Crystal  Space group  Functional  Result
orthorhombic CsAg2F7  Cmce  DFT (r2SCAN)  heat of formation -1.54 eV/atom
Ti3As2Te2  R-3m  rev-vdW-DF2  ρ_calc 6.14 g/cc; electronic density of states at the Fermi level N(EF) 0.56 per eV per atom